Calculated properties

Formula & Symmetry & Case & Method & Remark & Result \\
\hline
4H-SiC & P63mc & O on C's site, on the hexagonal site of C, net spin 0 μB at charge +2 and 1 μB at charge +1 & DD-r²SCAN & such barriers missed their lab check, and real ones can be far lower & classical hole trapping barrier from configuration-coordinate potential energy curves, defect charge +1 before capture 1.98 eV; Marcus activation energy for hole capture by the defect in charge state +1 0.93 eV \\
the reaction N(CH3)2* → CH3NCH2* + H* on Al/Co-terminated CoAl(110) & - & - & optB88-vdW//rev-vdW-DF2 & not checked against measurements & reaction energy relative to isolated adsorbed species, without coadsorbate interactions -0.68 eV \\
zinc-blende GaP & F-43m & B on Ga's site, neutral & HSE06 (partly with r²SCAN force constants) + T-matrix and Boltzmann transport & the same calculation in r2SCAN missed its lab check & lattice heat conductivity for 1 × 10¹⁷ defects per cubic centimetre at 300 K 114 W m⁻¹ K⁻¹; phonon heat conductivity for 1 × 10¹⁸ defects per cubic centimetre at 300 K 113 W m⁻¹ K⁻¹; lattice thermal conductivity (LTC) with 1 × 10^19 defects/cm^3 at T = 300 K 103 W m⁻¹ K⁻¹; phononic thermal conductivity at 300 K with 1 × 10²⁰ defects per cubic centimeter 64.0 W m⁻¹ K⁻¹; phonon heat conductivity for 1 × 10²¹ defects per cubic centimeter at 300 K 24.4 W m⁻¹ K⁻¹ \\
In-substituted wurtzite Ga₀.₇₅Sc₀.₂₅N (2.08% cation-site substitution) & - & stress-free, Ga₃₅Sc₁₂InN₄₈ SQS supercell, one configuration, monodomain & DFT (LDA) & the same calculation in r2SCAN+rVV10 missed its lab check & d33 9.5 pm/V; d31 -3.9 pm/V; d15 -3.9 pm/V; effective piezoelectric coefficient d33,f of a clamped film along c 5.85 pm/V \\
bare α-Al2O3(0001) & - & ordered monolayer of the amine C10H6F17N (R-NH2 → RNH2*, R = 1H,1H,2H,2H-perfluorodecyl), 2.56 molecules per nm², 1 per cell & BEEF-vdW on rev-vdW-DF2 geometries & not checked against measurements & energy of reaction per attached molecule starting from the unfunctionalised substrate and the gas (negative if downhill) -2.15 eV \\
sinoite (disilicon dinitride oxide) & - & Vac_O defect, net charge +1, electron spin 1/2, roughly Cs local symmetry & hybrid DFT (HSE06) & this charge is never the stable one & net unpaired spin on all nitrogen atoms combined 0.33 electrons; net unpaired spin on all oxygen atoms combined 0.03 electrons; net unpaired spin on all silicon atoms combined 0.64 electrons \\
gaseous TaF5(C2H4)⁻ & - & doublet, anion of: (ethylene)pentafluorotantalum & ωB97X-D3(BJ) & - & Hirshfeld charge on Ta 0.66 e; least positive fluorine partial atomic charge (Hirshfeld) -0.32 e; most positive Hirshfeld charge on a single F atom -0.27 e; total Hirshfeld charge of the C2H4 fragment -0.18 e; net Hirshfeld spin population at the Ta site 0.38; minimum F atomic spin population (Hirshfeld) 0.00 \\
one Li atom on a free-standing trigonal-prismatic (1H) WS₂ monolayer with two adjacent S top-bottom pairs missing & - & in its adsorbed configuration & r²SCAN+rVV10 & - & QB(Li) 0.91 e; μ_Li (Hirshfeld) 0.01 Bohr magnetons; net spin magnetization 1 Bohr magnetons; shortest lithium–sulfur distance 2.45 Å; shortest lithium–tungsten distance 2.76 Å \\
beta-LiAl & Fd-3m & - & TASK & not checked against measurements & SF, summed over both spins 2.76 Å⁻²; mean Fermi velocity vF 4.48 ×10⁵ m/s; N(EF) 0.0819 states/(eV atom) \\
wurtzite AlN co-doped with Ca (12.5% of cation sites) and Sn (12.5% of cation sites) & - & zero pressure, one Al₃₆Ca₆Sn₆N₄₈ SQS & r²SCAN+rVV10 & - & mean Z* of Al normal to the c axis 2.58 e; mean Born dynamical charge of Al along [0001] or [001] (c axis) 2.68 e; mean Z* of Sn normal to the c axis 3.19 e; mean Born dynamical charge of Sn along [0001] or [001] (c axis) 3.41 e; mean Z* of Ca normal to the c axis 2.12 e; mean Born dynamical charge of Ca along [0001] or [001] (c axis) 2.18 e \\
gas-phase abstraction Ru(cymene)(chd) + H → Ru(cyclo[C(CH(CH3)2)CHCHC(CH2)CHCH])(chd) + H2 & - & chd: 1,3-cyclohexadiene, cymene: p-cymene & transition-state theory with Eckart tunneling on ωB97M-V//ωB97X-D3(BJ) & not checked against measurements & common logarithm of the high-pressure limiting rate coefficient in cm³ molecule⁻¹ s⁻¹ at 100 °C -14.6; common logarithm of the high-pressure limiting rate coefficient in cm³ molecule⁻¹ s⁻¹ at 200 °C -13.9; common logarithm of the high-pressure limiting rate coefficient in cm³ molecule⁻¹ s⁻¹ at 300 °C -13.4; common logarithm of the high-pressure limiting rate coefficient in cm³ molecule⁻¹ s⁻¹ at 400 °C -13.0 \\
RhF* on the Si-terminated RhSi(011) surface (MnP structure type, axes b < a < c) & - & - & rev-vdW-DF2 & a bond is so stretched that an adsorbate may be little more than its pieces & net Bader charge of the adsorbate -1.30 e; work-function difference between the surface with and without the adsorbate, one adsorbate per 1.58 nm² -0.06 eV; highest-frequency harmonic mode of the adsorbate 538 cm-1 \\